A neutral Ti vacancy in Ba2TiFeO6 [Fm-3m] (40-atom cell) was studied in r2SCAN+rVV10, where its electronic density of states near the Fermi level (within about 0.4 eV) equals 0.385 states/eV per atom, its electron spin polarization in an energy window around EF equals -5.34 %, its net spin magnetization integrated over the cell equals 12.21 Bohr magnetons and its highest spin magnetic moment among all atomic sites equals 2.537 Bohr magnetons. Within LDA, a neutral Al vacancy in Sc3AgAl3Ge2 [P31m] (27-atom cell) is found to have an electronic density of states near the Fermi level (within about 0.4 eV) of 0.516 states/eV per atom. the hexagonal Ti6Bi2P (10-10) surface [No. 189] (18.8 Å thick layer) was studied in r2SCAN, where its E_surf equals 1.16 J m⁻². the orthorhombic ordered Rb0.5Li0.5Br (100) surface [No. 71] (4.3 Å thick layer) was studied in vdW-DF3-opt2, where its ionisation energy equals 6.34 eV. Li on the Mo site in 2H-MoS2 (1 in every 8 substituted) was studied in r2SCAN (remark: doubtful: the moment doesn't fit the electron count, so bands are partly filled on this k-mesh), where its net spin magnetization integrated over the cell equals 2.188 Bohr magnetons and its highest spin magnetic moment among all atomic sites equals 0.305 Bohr magnetons. Within mBEEF, orthorhombic BaZnInGa2 [No. 44] is found to have a theoretical energy band gap of 0.00 eV. trigonal La6CoTe2 [No. 157] was studied in r2SCAN+SOC, where its electronic density of states near the Fermi level (within about 0.4 eV) equals 1.039 states/eV per atom. Within HSE06, neutral interstitial N in orthorhombic Ti3Rh2NiGaAl2 [No. 38] (27-atom supercell) is found to have an electronic density of states near the Fermi level (within about 0.4 eV) of 0.286 states/eV per atom.